Relaxed structures from a DFT study of C on Al's site next to interstitial H in Al2O3 (R-3c)

They can include metastable forms and reference structures, such as a clean host or a free molecule. Learned potentials proposed many of the starting structures, and made any amorphous part.

A periodic cell (Al75CHO114, charge +2), relaxed in HSE06:
191
Lattice="4.7529 10.9763 -4.3267 7.1293 -9.6043 -4.3267 -11.8822 -1.372 -4.3267" pbc="T T T"
O -0.679 -1.464 -11.913
O 1.658 0.113 -11.901
O -0.92 1.386 -11.902
Al 0.007 0.027 -11.051
Al -2.414 -4.044 -10.684
Al 0.027 -2.681 -10.556
Al -2.362 1.371 -10.553
Al 2.389 1.354 -10.578
O -1.572 -2.775 -9.802
O -1.701 -5.479 -9.674
O 0.881 -4.121 -9.74
O 3.084 -2.857 -9.741
O -4.014 -1.296 -9.74
O 5.463 -1.262 -9.748
O 0.761 -1.226 -9.742
O -1.448 0.005 -9.734
O 3.31 0.003 -9.736
O 5.504 1.245 -9.735
O -4.021 1.251 -9.731
O 0.74 1.285 -9.738
O 3.127 2.85 -9.749
O -1.644 2.87 -9.726
O -3.847 4.112 -9.73
O 0.933 4.134 -9.715
O -1.669 5.376 -9.738
Al -4.745 -5.42 -8.903
Al -2.351 -1.47 -8.873
Al 2.381 -1.355 -8.891
Al 7.07 -1.338 -8.9
Al -4.738 2.731 -8.886
Al 4.775 2.727 -8.9
Al 0.015 2.762 -8.889
Al -2.399 6.85 -8.905
Al 0.015 -5.474 -8.824
H -2.265 -5.412 -8.847
Al 2.42 4.14 -8.511
Al -4.75 -8.216 -8.414
Al 2.38 -4.111 -8.413
Al -4.735 -0.009 -8.412
Al -0.008 0.025 -8.427
Al 4.74 0.006 -8.418
Al 9.553 0.052 -8.377
Al -2.368 4.12 -8.407
Al -4.742 8.24 -8.417
O 8.682 -1.459 -7.669
O -0.907 -9.615 -7.573
O -3.099 -8.351 -7.582
O -0.702 -6.772 -7.598
O -5.475 -6.74 -7.571
O 1.472 -5.487 -7.557
O -5.51 -4.239 -7.605
O 4.016 -4.233 -7.573
O 1.655 -2.625 -7.582
O 6.35 -2.599 -7.583
O -5.686 -1.369 -7.579
O 3.822 -1.361 -7.574
O -0.909 -1.339 -7.598
O -3.106 -0.106 -7.561
O 1.647 -0.09 -7.575
O 6.425 -0.116 -7.578
O -5.476 1.48 -7.569
O -0.716 1.519 -7.572
O 4.03 1.496 -7.578
O 8.783 1.482 -7.565
O 6.204 2.744 -7.563
O -3.297 2.752 -7.565
O 1.48 2.807 -7.579
O -5.487 4.001 -7.563
O 4.005 4.044 -7.58
O 8.772 4.004 -7.564
O -0.702 4.054 -7.564
O -8.002 5.536 -7.631
O -3.102 5.604 -7.567
O 1.73 5.751 -7.591
O -5.695 6.836 -7.578
O -0.875 6.859 -7.587
C 2.376 6.859 -7.605
O -3.098 8.109 -7.579
O -3.235 -5.484 -7.54
O -0.718 -4.244 -7.472
O -3.092 -2.631 -7.474
Al -2.338 -6.916 -6.756
Al -4.794 -2.751 -6.794
Al 0.018 -2.695 -6.788
Al -7.147 -6.862 -6.73
Al 2.39 -6.88 -6.722
Al 4.716 -2.746 -6.725
Al -7.111 1.348 -6.719
Al -2.371 1.386 -6.734
Al 2.368 1.395 -6.749
Al 7.144 1.373 -6.717
Al -4.756 5.476 -6.723
Al -0.022 5.532 -6.659
Al 4.724 5.451 -6.656
Al -2.354 9.598 -6.744
Al -2.365 -4.103 -6.528
Al 2.4 -9.62 -6.254
Al -4.796 -5.527 -6.26
Al -7.145 -1.381 -6.251
Al 2.376 -1.351 -6.252
Al -2.396 -1.319 -6.251
Al -9.506 2.644 -6.288
Al 4.765 2.719 -6.253
Al -0.007 2.77 -6.261
Al 7.104 6.847 -6.25
Al -2.404 6.864 -6.255
Al 0.055 -5.492 -6.222
Al 4.735 -5.479 -6.233
Al 7.043 -1.373 -6.226
Al -4.755 2.732 -6.233
O -4.016 -4.017 -5.552
O -1.65 -5.599 -5.527
O -1.452 -2.745 -5.532
O 7.93 -2.729 -5.488
O 3.115 -8.131 -5.404
O 0.931 -6.877 -5.403
O 5.678 -6.847 -5.406
O 3.089 -5.603 -5.391
O 7.876 -5.565 -5.422
O -8.805 -4.016 -5.406
O 0.717 -4.003 -5.36
O 5.454 -4.001 -5.41
O -6.22 -2.765 -5.429
O 3.267 -2.742 -5.408
O -8.781 -1.493 -5.408
O -4.02 -1.499 -5.367
O 0.72 -1.461 -5.425
O 5.425 -1.473 -5.408
O -6.394 0.097 -5.408
O -1.643 0.13 -5.408
O 3.095 0.124 -5.41
O -8.583 1.337 -5.415
O -3.829 1.364 -5.393
O 0.921 1.401 -5.414
O 5.683 1.359 -5.412
O -6.406 2.637 -5.402
O -1.648 2.647 -5.408
O 3.116 2.623 -5.416
O -4.038 4.23 -5.405
O 5.466 4.21 -5.387
O 0.735 4.265 -5.427
O -1.469 5.504 -5.399
O 5.436 6.74 -5.413
O 0.948 9.572 -5.424
O 3.284 5.462 -5.342
O 0.714 6.765 -5.339
O 3.133 8.34 -5.342
Al 4.756 -8.212 -4.557
Al 2.357 -4.11 -4.55
Al -9.503 -0.014 -4.564
Al -4.748 -0.022 -4.555
Al -0.001 0.025 -4.581
Al 4.737 0.007 -4.562
Al -2.395 4.107 -4.563
Al 2.365 4.052 -4.593
Al 2.377 6.857 -4.586
Al 4.812 8.272 -4.573
Al -4.759 -2.791 -4.197
Al -0.037 -2.714 -4.192
Al 2.369 -6.854 -4.073
Al 4.721 -2.751 -4.095
Al -7.11 1.355 -4.092
Al -2.383 1.361 -4.082
Al 2.375 1.352 -4.099
Al 4.772 5.428 -4.046
Al -0.071 5.507 -4.043
O -1.096 -4.122 -3.262
O -3.015 -3.006 -3.268
O -0.753 -1.298 -3.256
O 1.44 0 -3.254
O 1.626 2.873 -3.267
O 1.678 5.494 -3.318
O 1.595 -5.38 -3.223
O 3.797 -4.12 -3.241
O 1.585 -2.863 -3.242
O -5.446 -1.31 -3.249
O 4.005 -1.266 -3.243
O -3.271 -0.045 -3.23
O -5.462 1.236 -3.241
O -0.731 1.254 -3.242
O 4.016 1.258 -3.246
O -3.1 2.85 -3.237
O -0.925 4.121 -3.239
O 3.813 4.091 -3.212
Al 2.358 -1.387 -2.415
Al -0.029 2.745 -2.397
Al -2.332 -1.378 -2.333
Al 0.014 0.02 -1.929
O 0.929 -1.354 -1.093
O -1.631 -0.11 -1.071
O 0.733 1.503 -1.091

A periodic cell (Al75CHO114), relaxed in HSE06:
191
Lattice="4.7529 10.9763 -4.3267 7.1293 -9.6043 -4.3267 -11.8822 -1.372 -4.3267" pbc="T T T"
O -0.737 -1.485 -11.908
O 1.646 0.122 -11.909
O -0.937 1.376 -11.91
Al -0.001 -0.002 -11.066
Al 0.012 -2.743 -10.567
Al -2.383 1.372 -10.58
Al 2.371 1.361 -10.567
O 0.906 -4.167 -9.794
O 3.097 -2.872 -9.773
O 0.717 -1.247 -9.773
O 5.532 -1.249 -9.794
O 3.315 0.002 -9.773
O 0.692 1.298 -9.794
O -1.657 -5.382 -9.737
O -3.841 -4.112 -9.733
O -1.646 -2.861 -9.73
O -4.027 -1.267 -9.729
O -1.47 0.001 -9.737
O -4.037 1.251 -9.738
O 5.489 1.273 -9.737
O -1.66 2.863 -9.742
O 3.098 2.855 -9.73
O -3.839 4.113 -9.737
O 0.92 4.125 -9.737
O -1.65 5.381 -9.747
Al -4.772 -5.474 -8.896
Al -0.001 -5.497 -8.905
Al -2.369 -1.376 -8.892
Al 7.137 -1.369 -8.905
Al -4.762 2.735 -8.895
Al -0.007 2.749 -8.905
Al 4.745 2.739 -8.892
Al -2.369 6.857 -8.881
Al 2.376 -1.372 -8.8
Al -4.757 -8.223 -8.404
Al -2.375 -4.123 -8.414
Al 2.365 -4.12 -8.449
Al -4.742 -0.006 -8.412
Al 0.003 0.011 -8.449
Al 4.761 -0.008 -8.449
Al 9.504 0.004 -8.414
Al -2.379 4.113 -8.414
Al 2.37 4.117 -8.414
Al -4.753 8.232 -8.382
O 1.571 -2.708 -7.732
O 3.935 -1.402 -7.732
O 1.623 -0.008 -7.732
O -0.917 -9.596 -7.581
O -3.103 -8.331 -7.58
O -0.73 -6.756 -7.575
O -5.494 -6.734 -7.581
O -3.301 -5.488 -7.573
O 1.449 -5.501 -7.581
O -5.467 -4.215 -7.564
O -0.734 -4.245 -7.57
O -3.08 -2.633 -7.562
O 6.419 -2.63 -7.57
O -5.661 -1.377 -7.56
O 8.591 -1.371 -7.575
O -3.09 -0.116 -7.569
O 6.416 -0.112 -7.581
O -5.48 1.469 -7.572
O -0.735 1.495 -7.581
O 8.772 1.488 -7.576
O -3.299 2.736 -7.576
O 6.197 2.734 -7.569
O 1.444 2.758 -7.57
O -5.477 3.988 -7.583
O -0.732 4.009 -7.575
O 4.012 3.983 -7.562
O 8.765 4.011 -7.572
O -7.869 5.594 -7.58
O -3.099 5.592 -7.581
O 1.651 5.603 -7.573
O -5.682 6.852 -7.582
O -0.911 6.852 -7.58
O -3.094 8.117 -7.582
O 4.001 -4.204 -7.548
O -0.888 -1.364 -7.548
O 4.016 1.45 -7.548
Al 0.074 -2.765 -6.8
Al 4.734 -2.67 -6.8
Al 2.322 1.318 -6.8
Al -7.138 -6.856 -6.73
Al -2.376 -6.862 -6.733
Al 2.371 -6.854 -6.735
Al -4.724 -2.735 -6.714
Al 9.506 -2.743 -6.733
Al -7.129 1.362 -6.73
Al -2.368 1.373 -6.735
Al 7.126 1.364 -6.735
Al -4.751 5.487 -6.739
Al -0.001 5.488 -6.733
Al 4.747 5.458 -6.714
Al -2.377 9.606 -6.739
H 2.377 -1.372 -6.64
Al 2.379 -9.599 -6.253
Al 0.003 -5.487 -6.259
Al 7.126 -1.371 -6.259
Al -4.75 2.738 -6.253
Al 0 2.741 -6.259
Al -4.746 -5.483 -6.248
Al 4.729 -5.454 -6.25
Al -7.122 -1.383 -6.214
Al -2.335 -1.369 -6.25
Al -9.514 2.747 -6.248
Al 4.735 2.706 -6.25
Al -2.384 6.87 -6.24
Al 2.378 6.851 -6.248
Al 7.117 6.859 -6.214
C 2.376 -1.372 -5.598
O 3.102 -8.106 -5.411
O 0.916 -6.856 -5.402
O 5.658 -6.836 -5.408
O -1.64 -5.594 -5.407
O 3.087 -5.567 -5.401
O 7.838 -5.581 -5.411
O -8.779 -4.009 -5.388
O -3.999 -3.998 -5.411
O 0.742 -3.986 -5.405
O 5.402 -3.948 -5.396
O -6.185 -2.746 -5.394
O -1.366 -2.705 -5.396
O -8.775 -1.483 -5.388
O -3.996 -1.483 -5.408
O 5.457 -1.481 -5.405
O -6.396 0.107 -5.411
O -1.611 0.109 -5.401
O 5.653 1.34 -5.401
O -8.589 1.368 -5.42
O -3.818 1.366 -5.411
O 0.93 1.35 -5.405
O 3.094 2.536 -5.396
O -6.402 2.619 -5.416
O -1.643 2.634 -5.402
O -4.019 4.214 -5.41
O 0.729 4.217 -5.407
O 5.467 4.201 -5.408
O -1.453 5.493 -5.403
O 3.29 5.462 -5.411
O 0.736 6.744 -5.411
O 5.468 6.729 -5.394
O 3.109 8.342 -5.42
O 0.933 9.61 -5.416
O 3.135 -2.538 -5.256
O 0.988 -1.447 -5.256
O 3.006 -0.133 -5.256
Al 4.75 -8.221 -4.568
Al -2.354 -4.107 -4.57
Al -9.507 0.008 -4.554
Al -4.741 -0.004 -4.568
Al -2.377 4.125 -4.565
Al 2.373 4.092 -4.57
Al 4.746 8.226 -4.555
Al 2.341 -4.127 -4.513
Al 0.009 0.035 -4.513
Al 4.779 -0.025 -4.513
Al 2.366 -6.867 -4.085
Al -4.743 -2.745 -4.078
Al -7.125 1.371 -4.087
Al -2.377 1.384 -4.085
Al 0.004 5.493 -4.087
Al 4.747 5.48 -4.078
Al 0.007 -2.77 -4.04
Al 4.771 -2.725 -4.04
Al 2.351 1.378 -4.04
O 3.817 -4.102 -3.251
O -3.085 -2.853 -3.254
O -0.708 -1.255 -3.251
O -5.469 -1.25 -3.257
O 4.02 1.24 -3.251
O 3.825 4.097 -3.254
O 1.638 -5.386 -3.233
O -0.917 -4.135 -3.237
O 1.628 -2.871 -3.177
O 4.049 -1.271 -3.177
O -3.285 0.007 -3.245
O 1.452 0.025 -3.177
O -5.473 1.263 -3.249
O -0.73 1.274 -3.233
O -3.107 2.87 -3.242
O 1.631 2.861 -3.237
O -0.933 4.137 -3.235
O 1.65 5.373 -3.246
Al -2.368 -1.368 -2.404
Al -0.022 2.764 -2.387
Al 2.376 -1.372 -2.346
Al 0.006 0.011 -1.887
O 0.918 -1.37 -1.062
O -1.648 -0.105 -1.084
O 0.717 1.504 -1.067

A periodic cell (Al75CHO114, charge +2), relaxed in DD-r2SCAN (32.2% exact exchange):
191
Lattice="4.7188 10.8976 -4.2966 7.0782 -9.5354 -4.2966 -11.797 -1.3622 -4.2966" pbc="T T T"
O -0.675 -1.456 -11.831
O 1.646 0.109 -11.819
O -0.911 1.374 -11.819
Al 0.008 0.024 -10.973
Al -2.393 -4.017 -10.61
Al 0.029 -2.665 -10.485
Al 2.373 1.343 -10.506
Al -2.344 1.359 -10.481
O 0.877 -4.093 -9.674
O -1.559 -2.757 -9.733
O 3.065 -2.837 -9.674
O -3.984 -1.288 -9.673
O 5.426 -1.256 -9.681
O 0.757 -1.22 -9.675
O -1.437 0.003 -9.666
O 3.287 0.001 -9.669
O -3.991 1.241 -9.664
O 5.466 1.235 -9.668
O 0.736 1.274 -9.671
O -1.63 2.847 -9.658
O 3.105 2.828 -9.682
O -3.82 4.081 -9.664
O -1.655 5.337 -9.671
O -1.683 -5.441 -9.61
O 0.927 4.102 -9.648
Al -4.708 -5.384 -8.838
H -2.241 -5.371 -8.791
Al 0.017 -5.435 -8.764
Al -2.334 -1.462 -8.81
Al 2.366 -1.348 -8.83
Al 7.02 -1.331 -8.838
Al -4.703 2.71 -8.824
Al 0.016 2.74 -8.827
Al 4.741 2.706 -8.838
Al -2.38 6.8 -8.843
Al 2.403 4.11 -8.451
Al -4.715 -8.159 -8.356
Al 2.365 -4.083 -8.355
Al -4.7 -0.01 -8.355
Al -0.007 0.022 -8.369
Al 4.708 0.004 -8.361
Al -2.35 4.089 -8.35
Al -4.706 8.179 -8.359
Al 9.484 0.051 -8.321
O -5.469 -4.209 -7.55
O 8.621 -1.452 -7.615
O -7.943 5.495 -7.579
C 2.36 6.809 -7.553
O -0.898 -9.547 -7.521
O -3.076 -8.293 -7.53
O -5.435 -6.694 -7.518
O -0.698 -6.725 -7.545
O -3.214 -5.447 -7.484
O 1.463 -5.449 -7.506
O 3.989 -4.203 -7.521
O 1.645 -2.609 -7.53
O 6.308 -2.584 -7.531
O -5.643 -1.36 -7.527
O 3.798 -1.353 -7.522
O -0.9 -1.332 -7.543
O -3.082 -0.107 -7.509
O 1.637 -0.091 -7.523
O 6.38 -0.116 -7.527
O -5.436 1.467 -7.517
O -0.71 1.506 -7.52
O 4.002 1.483 -7.527
O 8.72 1.469 -7.513
O -3.271 2.731 -7.513
O 6.162 2.723 -7.511
O 1.471 2.785 -7.526
O -5.445 3.972 -7.511
O -0.695 4.024 -7.512
O 3.978 4.014 -7.528
O 8.71 3.974 -7.512
O -3.078 5.561 -7.515
O 1.719 5.707 -7.539
O -5.652 6.785 -7.527
O -0.867 6.808 -7.534
O -3.074 8.05 -7.527
O -0.713 -4.215 -7.422
O -3.069 -2.615 -7.422
Al -2.323 -6.868 -6.708
Al -7.094 -6.815 -6.683
Al 2.374 -6.832 -6.676
Al -4.758 -2.73 -6.744
Al 0.02 -2.679 -6.74
Al 4.685 -2.728 -6.677
Al -7.059 1.338 -6.672
Al -2.353 1.374 -6.686
Al 2.353 1.383 -6.702
Al 7.093 1.361 -6.67
Al -4.719 5.435 -6.676
Al -2.336 9.527 -6.697
Al 4.691 5.412 -6.611
Al -0.018 5.49 -6.614
Al -2.348 -4.075 -6.483
Al 2.384 -9.552 -6.212
Al -4.76 -5.488 -6.216
Al 0.055 -5.456 -6.18
Al 4.703 -5.441 -6.191
Al -7.093 -1.372 -6.209
Al 6.997 -1.364 -6.185
Al -2.376 -1.311 -6.208
Al 2.361 -1.343 -6.21
Al -9.438 2.625 -6.247
Al -4.719 2.711 -6.191
Al -0.004 2.748 -6.218
Al 4.732 2.699 -6.211
Al -2.384 6.813 -6.213
Al 7.055 6.797 -6.208
O -1.637 -5.559 -5.487
O -3.985 -3.99 -5.51
O -1.442 -2.728 -5.492
O 3.094 -8.076 -5.367
O 0.925 -6.829 -5.366
O 5.638 -6.8 -5.369
O 3.069 -5.564 -5.355
O 7.822 -5.526 -5.384
O -8.74 -3.989 -5.369
O 5.418 -3.974 -5.372
O -6.174 -2.746 -5.392
O 3.245 -2.724 -5.371
O 7.876 -2.712 -5.448
O -8.716 -1.483 -5.372
O 0.716 -1.453 -5.388
O 5.389 -1.463 -5.371
O -6.347 0.095 -5.371
O -1.629 0.127 -5.37
O 3.074 0.121 -5.373
O -8.521 1.328 -5.378
O 5.642 1.348 -5.375
O -3.801 1.353 -5.356
O 0.916 1.389 -5.377
O -6.359 2.617 -5.365
O -1.634 2.627 -5.37
O 3.096 2.603 -5.379
O -4.007 4.197 -5.368
O 0.732 4.232 -5.388
O 5.429 4.178 -5.35
O -1.456 5.462 -5.361
O 5.399 6.692 -5.376
O 0.941 9.502 -5.386
O 0.713 -3.977 -5.326
O -3.99 -1.489 -5.332
O 3.26 5.423 -5.307
O 0.712 6.716 -5.304
O 3.111 8.276 -5.307
Al 2.35 4.021 -4.562
Al 2.362 6.806 -4.554
Al 4.723 -8.155 -4.525
Al 2.341 -4.082 -4.519
Al -9.434 -0.015 -4.532
Al -4.712 -0.023 -4.524
Al 0.001 0.022 -4.549
Al 4.705 0.005 -4.531
Al -2.375 4.076 -4.53
Al 4.779 8.212 -4.542
Al -4.721 -2.773 -4.167
Al -0.037 -2.698 -4.163
Al 4.69 -2.733 -4.067
Al -7.058 1.345 -4.065
Al -2.364 1.349 -4.055
Al 2.359 1.341 -4.072
Al 2.354 -6.807 -4.046
Al 4.741 5.388 -4.021
Al -0.068 5.464 -4.017
O 1.668 5.454 -3.295
O 1.584 -5.343 -3.202
O -1.085 -4.093 -3.24
O 3.772 -4.092 -3.219
O -2.993 -2.984 -3.246
O 1.575 -2.844 -3.22
O -5.406 -1.303 -3.227
O -0.746 -1.291 -3.234
O 3.977 -1.258 -3.222
O -3.246 -0.047 -3.209
O 1.431 -0.002 -3.232
O -5.422 1.226 -3.22
O -0.725 1.244 -3.22
O 3.988 1.248 -3.224
O -3.076 2.827 -3.215
O 1.616 2.851 -3.246
O -0.916 4.089 -3.217
O 3.788 4.062 -3.192
Al 2.342 -1.378 -2.399
Al -0.026 2.723 -2.38
Al -2.315 -1.372 -2.319
Al 0.014 0.018 -1.918
O 0.923 -1.345 -1.086
O -1.618 -0.111 -1.065
O 0.729 1.49 -1.085

A periodic cell (Al75CHO114), relaxed in DD-r2SCAN (32.2% exact exchange):
191
Lattice="4.7188 10.8976 -4.2966 7.0782 -9.5354 -4.2966 -11.797 -1.3622 -4.2966" pbc="T T T"
O -0.732 -1.473 -11.825
O 1.633 0.12 -11.826
O -0.929 1.366 -11.827
Al -0.001 -0.002 -10.987
Al 0.012 -2.724 -10.494
Al -2.366 1.362 -10.507
Al 2.354 1.351 -10.494
O -1.645 -5.344 -9.669
O -3.815 -4.083 -9.665
O 0.899 -4.136 -9.724
O 3.075 -2.85 -9.704
O -1.634 -2.84 -9.662
O -3.998 -1.259 -9.661
O 0.713 -1.239 -9.704
O 5.491 -1.24 -9.724
O -1.461 0 -9.669
O 3.29 0.001 -9.704
O -4.008 1.243 -9.67
O 0.687 1.289 -9.724
O 5.449 1.264 -9.669
O -1.648 2.841 -9.674
O 3.076 2.834 -9.662
O -3.812 4.083 -9.669
O 0.913 4.095 -9.669
O -1.638 5.343 -9.678
Al -0.001 -5.457 -8.841
Al -4.738 -5.435 -8.833
Al -2.352 -1.367 -8.829
Al 7.085 -1.359 -8.841
Al -4.727 2.716 -8.832
Al -0.007 2.729 -8.841
Al 4.711 2.719 -8.829
Al -2.352 6.808 -8.819
Al 2.359 -1.363 -8.739
Al -2.358 -4.093 -8.355
Al 2.349 -4.09 -8.39
Al -4.708 -0.006 -8.354
Al 0.002 0.01 -8.39
Al 4.726 -0.008 -8.39
Al 9.436 0.003 -8.356
Al -2.362 4.083 -8.356
Al 2.353 4.087 -8.355
Al -4.723 -8.165 -8.346
Al -4.719 8.173 -8.324
O 1.56 -2.689 -7.675
O 3.907 -1.392 -7.675
O 1.61 -0.007 -7.675
O -0.91 -9.528 -7.528
O -3.082 -8.271 -7.527
O -5.455 -6.686 -7.528
O -0.725 -6.707 -7.521
O 1.439 -5.461 -7.528
O -3.277 -5.449 -7.519
O -5.429 -4.185 -7.511
O -0.73 -4.213 -7.516
O 3.972 -4.174 -7.496
O -3.059 -2.615 -7.509
O 6.372 -2.612 -7.516
O -5.62 -1.367 -7.507
O -0.882 -1.354 -7.496
O 8.53 -1.361 -7.521
O -3.069 -0.115 -7.516
O 6.369 -0.11 -7.528
O 3.987 1.44 -7.496
O -5.442 1.458 -7.519
O -0.73 1.484 -7.528
O 8.708 1.477 -7.523
O -3.274 2.716 -7.523
O 1.435 2.737 -7.516
O 6.154 2.715 -7.516
O -5.438 3.961 -7.53
O -0.728 3.981 -7.521
O 3.983 3.956 -7.509
O 8.702 3.983 -7.519
O -7.813 5.553 -7.527
O -3.077 5.551 -7.528
O 1.638 5.562 -7.519
O -5.64 6.803 -7.529
O -0.904 6.803 -7.527
O -3.072 8.06 -7.529
Al -7.086 -6.807 -6.682
Al -2.359 -6.812 -6.685
Al 2.354 -6.805 -6.687
Al -4.691 -2.716 -6.667
Al 0.072 -2.743 -6.749
Al 4.698 -2.653 -6.749
Al 9.438 -2.724 -6.685
Al 2.307 1.308 -6.749
Al -7.078 1.353 -6.682
Al -2.351 1.363 -6.687
Al 7.075 1.354 -6.687
Al -4.717 5.448 -6.691
Al -0.002 5.448 -6.685
Al 4.712 5.42 -6.667
Al -2.36 9.537 -6.691
H 2.359 -1.363 -6.593
Al 2.362 -9.531 -6.21
Al -4.712 -5.444 -6.205
Al 0.002 -5.447 -6.216
Al 4.696 -5.416 -6.207
Al -7.072 -1.373 -6.172
Al -2.32 -1.359 -6.207
Al 7.074 -1.361 -6.215
Al -9.446 2.727 -6.205
Al -4.716 2.719 -6.21
Al 0 2.72 -6.215
Al 4.701 2.688 -6.207
Al -2.367 6.82 -6.198
Al 2.361 6.802 -6.205
Al 7.066 6.81 -6.172
C 2.359 -1.363 -5.562
O 3.08 -8.049 -5.373
O 0.909 -6.807 -5.364
O 5.617 -6.787 -5.37
O -1.629 -5.553 -5.369
O 3.066 -5.527 -5.363
O 7.782 -5.541 -5.373
O -8.716 -3.98 -5.351
O -3.971 -3.97 -5.373
O 0.737 -3.958 -5.366
O 5.364 -3.921 -5.357
O -6.143 -2.726 -5.357
O -1.359 -2.686 -5.357
O -8.712 -1.471 -5.351
O -3.968 -1.471 -5.37
O 5.418 -1.47 -5.366
O -6.35 0.106 -5.373
O -1.6 0.108 -5.363
O 0.922 1.34 -5.366
O 5.612 1.331 -5.363
O -8.528 1.358 -5.382
O -3.792 1.356 -5.373
O 3.072 2.519 -5.357
O -6.356 2.601 -5.377
O -1.631 2.616 -5.364
O -3.99 4.183 -5.372
O 0.723 4.186 -5.369
O 5.428 4.171 -5.37
O 3.266 5.423 -5.373
O -1.444 5.453 -5.365
O 0.731 6.696 -5.372
O 5.429 6.682 -5.357
O 3.087 8.281 -5.382
O 0.925 9.541 -5.377
O 3.114 -2.522 -5.222
O 0.977 -1.437 -5.222
O 2.986 -0.129 -5.222
Al 4.715 -8.163 -4.535
Al -2.338 -4.078 -4.537
Al 2.325 -4.098 -4.482
Al -9.439 0.008 -4.522
Al -4.708 -0.003 -4.535
Al 0.007 0.034 -4.482
Al 4.744 -0.024 -4.482
Al -2.36 4.095 -4.532
Al 2.356 4.063 -4.537
Al 4.712 8.167 -4.522
Al 2.349 -6.818 -4.057
Al -7.075 1.361 -4.059
Al -2.36 1.374 -4.057
Al 0.004 5.453 -4.059
Al 0.007 -2.75 -4.013
Al -4.709 -2.726 -4.05
Al 4.737 -2.706 -4.013
Al 2.334 1.368 -4.013
Al 4.713 5.44 -4.05
O 1.626 -5.347 -3.211
O -0.91 -4.105 -3.214
O 3.79 -4.073 -3.227
O -3.063 -2.831 -3.231
O 1.617 -2.849 -3.157
O 4.017 -1.262 -3.157
O -5.431 -1.242 -3.233
O -0.704 -1.247 -3.227
O -3.261 0.007 -3.222
O 1.443 0.023 -3.157
O 3.991 1.232 -3.227
O -5.435 1.255 -3.226
O -0.726 1.265 -3.211
O -3.086 2.848 -3.219
O 1.619 2.839 -3.214
O -0.925 4.107 -3.212
O 3.798 4.068 -3.231
O 1.638 5.335 -3.223
Al -2.352 -1.358 -2.386
Al -0.022 2.743 -2.37
Al 2.359 -1.363 -2.329
Al 0.005 0.01 -1.875
O 0.911 -1.36 -1.055
O -1.636 -0.104 -1.076
O 0.713 1.492 -1.06
